{"compound": "SrAg₂PbS₄ (strontium silver lead sulfide)", "space_group": "I-42m, No. 121", "system": "+0.75% uniaxial strain along [100]", "method": "DFT (PBEsol)", "remark": "without LO-TO splitting", "highest Γ-point phonon frequency [1/cm]": 315}
{"compound": "CdAt₂", "space_group": "P4₂/nmc, No. 137", "method": "rVV10", "remark": "without LO-TO splitting", "highest Γ-point phonon frequency [1/cm]": 147}
{"compound": "cubic Hf₃N₄", "method": "DFT (PBEsol)", "remark": "without LO-TO splitting", "highest Γ-point phonon frequency [1/cm]": 686}
{"compound": "Sb2S5", "space_group": "C2/c", "method": "DFT (PBEsol)", "remark": "without LO-TO splitting", "highest Γ-point phonon frequency [1/cm]": 338}
{"compound": "TiRuCu intermetallic", "space_group": "I4mm, No. 107", "method": "DFT (PBEsol)", "remark": "without LO-TO splitting", "highest Γ-point phonon frequency [1/cm]": 283}
{"compound": "ordered GaTe₀.₁₂₅Se₀.₈₇₅", "space_group": "P3m1, No. 156", "system": "-1.5% uniaxial strain along [11-20]", "method": "PET-MAD-S 1.6+D3(BJ) (machine-learned potential)", "remark": "without LO-TO splitting", "highest Γ-point phonon frequency [1/cm]": 310}
{"compound": "SrTiF₆ (strontium titanium fluoride)", "space_group": "R-3m, No. 166", "method": "DFT (PBEsol)", "remark": "without LO-TO splitting", "highest Γ-point phonon frequency [1/cm]": 619}
{"compound": "α-CF₄", "space_group": "C2/c, No. 15", "system": "at 1 GPa", "method": "HSE06+D3", "remark": "without LO-TO splitting", "highest Γ-point phonon frequency [1/cm]": 1341}